We ran r2SCAN+U on Co4Sb2O7 (P3m1) and found that its theoretical electronic band gap is 2.49 eV.